DFT results

compound, case, functional, remark, reaction barrier referenced to the separately adsorbed reactants [eV]
acac(ads) + CH3CH2OH(ads) → Hacac(ads) + CH3CH2O(ads) on Ru(0001), "Hacac: acetylacetone (enol), acac: acetylacetonate", optB88-vdW//rev-vdW-DF2, the same calculation in rev-vdW-DF2 missed its lab check, 0.11
the reaction Mo(OH)Cl4* + H* → MoCl4* + H2O* on Mo(110), -, optB88-vdW//rev-vdW-DF2, "the same calculation in rev-vdW-DF2 missed its lab check; only an estimate, as no saddle converged", 0.91
reaction Rh(cod)(Cp)* + O* → Rh(cod)* + cyclo[CH(O)CHCHCHCH]* on Rh(111) precovered with 5.1 O per nm², "1.57 nm² cell, cod: 1,5-cyclooctadiene", RPBE//rev-vdW-DF2, "the path may rise further; only an estimate, as no saddle converged", 1.11
surface step Ir(CH2CHCH2)* + O* → Ir* + CH2CH(CH2)O* on an Ir(111) surface, -, optB88-vdW//rev-vdW-DF2, "the same calculation in rev-vdW-DF2 missed its lab check; the saddle is only one stage's, and another may be higher; DFT didn't follow the whole path", 1.67